Calculated properties

With GGA-PBEsol, we obtain for Na2 Pd3 Se4 (space group Fmmm) a formation energy from the elements of -0.57 eV/atom.
Calculations on Mg1 S1 Se1 Sn1 (space group C2/m) with LDA (remark: doubtful: it includes the strain energy of another functional's geometry) yield a formation energy from the elements of -0.88 eV/atom.
With WC, we obtain for Hf3Ni2Ga (space group P4/mmm) (remark: doubtful: it includes the strain energy of another functional's geometry) a formation energy from the elements of -0.43 eV/atom.
With LDA, we obtain for Cu1 Ir1 Mg1 Sc1 (space group F4̄3m) a formation energy from the elements of -0.49 eV/atom.
With HSE, we obtain for Al1 Ni2 Y2 (space group Immm) a formation energy from the elements of -0.56 eV/atom.
Calculations on Cl1 Fe1 O6 Rb1 (space group P312) with AM05 yield a formation energy from the elements of -0.55 eV/atom.
With PET-OMAD-S+D3(BJ) (machine-learned potential), we obtain for Cs1 S2 Sc1 (space group P6₃/mmc) a formation energy from the elements of -1.95 eV/atom.
With HSE, we obtain for S1 Sc2 (space group P3̄m1) a formation energy from the elements of -1.37 eV/atom.
With PBEsol+D3, we obtain for Cd4 O1 Se3 (space group P4̄3m) a formation energy from the elements of -0.61 eV/atom.
Calculations on C15 TaV₂ (space group Fd3̄m) with HSE yield a formation energy from the elements of -0.17 eV/atom.
Calculations on O5 V2 (space group Cc) with HSE yield a formation energy from the elements of -2.37 eV/atom. As measured, O5 V2 (Pmmn) has a formation enthalpy of -2.31 eV/atom (298 K).
Calculations on ordered Ba₀.₅Ca₀.₅S (space group R3̄m) with LDA yield a formation energy from the elements of -2.24 eV/atom.